NaLiMn2Cl6 (space group R3) by LDA -> orbital moment of the most magnetic element 0.004 μB, energy of mixing from NaMnCl3 and LiMnCl3 in the R-3 structure 4.465 meV/atom, Poisson's ratio (Hill average) 0.330, longitudinal speed of sound in a polycrystal 4.474 km/s, transverse speed of sound in a polycrystal 2.255 km/s, elastic Debye temperature 277.6 K
Co (space group Fm-3m) by LDA -> orbital moment of the most magnetic element 0.080 μB
α-elemental iron by LDA -> orbital moment of the most magnetic element 0.044 μB
iron cobalt silicide Fe2Co3Si3 (space group Amm2, #38) by LDA -> orbital moment of the most magnetic element 0.021 μB